Task: estimate the r2SCAN meta-GGA result for SiB12C2 (Cm, No. 8).
Answer: mean atomic volume 7.6 Å³ per atom

Q: What does r2SCAN meta-GGA give for the (210) surface of Sr2NiO4 (Pnma, No. 62)?
A: The IP is 4.70 eV.

Q: What does r2SCAN meta-GGA give for VRu3 (P63/mmc, No. 194)?
A: The enthalpy of formation is -0.12 eV per atom.

Task: estimate the r2SCAN+rVV10 result for wurtzite CdTe.
Answer: bulk modulus B 42 GPa
As measured, CdTe (4-coordinated) has a bulk modulus of 42 GPa.

Q: What does r2SCAN meta-GGA give for MoBeSi (Pnma)?
A: The enthalpy of formation is -0.29 eV per atom.

Q: What does r2SCAN+rVV10 give for the (101) surface of Ag5Bi4S9 (I4/mmm)?
A: The electron work function is 5.34 eV.

Q: What does r2SCAN meta-GGA give for Zn7Mo15TcO52(PO4) (P1, No. 1) (remark: the magnetic order is undecided)?
A: The maximum local magnetic moment is 2.10 μ_B, the saturation magnetization is 0.03 T and the energy change from FM to the most stable non-FM ordering is 0.0 meV per magnetic atom.

Q: What does r2SCAN+rVV10 give for AgBiO2 (R-3m, No. 166)?
A: The density is 7.99 g/cm³, the formation energy with respect to competing phases is 122 meV per atom and the E_coh per atom is 3.64 eV per atom.

Task: estimate the r2SCAN+rVV10 result for Ca2YN2 (R-3m, No. 166).
Answer: shear modulus μ 21 GPa and E 57 GPa

Task: estimate the the study of doping limits (r2SCAN, against HSE06's band edges) result for β-SrCN2.
Answer: VBM-referenced Fermi energy at the hole-doping limit 1.22 eV and upper limit of the Fermi level under n-type doping, measured down from the CBM -0.56 eV

Task: estimate the r2SCAN meta-GGA result for Mn4Co4Ni4GeSi3 (P4mm, No. 99).
Answer: bulk modulus B 201 GPa

Q: What does r2SCAN meta-GGA give for the (110) surface of Nd3CuO6 (P2/m, No. 10) (on: anion)?
A: The anion-site hydrogen adsorption energy ΔE_ads is -1.52 eV.

Task: estimate the DFT (PBEsol) result for Cs3Y4Cu6O4I13 (Pmma, No. 51).
Answer: calculated direct band gap 1.92 eV and calculated band-gap energy (incl. SOC) 1.76 eV

Q: What does r2SCANh give for HgGaO2 (P2/m, No. 10)?
A: The enthalpy of formation is -1.34 eV per atom.

Task: estimate the HSE06 hybrid DFT result for V2O5 (P4/n).
Answer: calculated VBM–CBM gap 2.64 eV
In the lab, V2O5 (Pmmn) shows a band gap of 2.17 eV.

Task: estimate the r2SCAN meta-GGA result for Y8ON7 (Fm-3m, No. 225).
Answer: density 5.90 g/cm³, formation energy with respect to competing phases -2 meV per atom, E_coh per atom 6.48 eV per atom and density of states at the Fermi level 0.11 per eV per atom

Q: What does r2SCAN meta-GGA give for RhVO4 (I41md, No. 109)?
A: The calculated direct band gap is 0.40 eV.

Task: estimate the r2SCAN meta-GGA result for the (210) surface of LaCoGe (P213, No. 198) (no spin).
Answer: surface formation energy 1.13 J/m2

Q: What does r2SCAN meta-GGA give for Y8O10(O2)F2 (Cm)?
A: The fraction of the Wulff shape covered by the predominant {hkl} family is 62 %.

Q: What does r2SCAN+rVV10 give for the (010) surface of Sb(SeO3)F3 (P-1, No. 2)?
A: The surface formation energy is 0.08 J/m2.

Q: What does r2SCAN+rVV10 give for In3SbAsP (Cm, No. 8)?
A: The mean atomic volume is 29.2 Å³ per atom.

Q: What does r2SCAN meta-GGA give for the (0001) surface of Zr3Pb2C2 (P-3m1)?
A: The electron work function is 4.86 eV.

Task: estimate the r2SCAN meta-GGA result for HfZrGe (P4/mbm, No. 127).
Answer: mean formation energy of a set of vacancies 3.22 eV

Task: estimate the r2SCAN meta-GGA result for the (001) surface of KNiPtGe2 (F222, No. 22) (slab: large).
Answer: r²SCAN adsorption energy of H 0.11 eV, CO adsorption energy (r2SCAN) -0.69 eV and E_ads(H) − E_ads(CO) (r²SCAN) 0.80 eV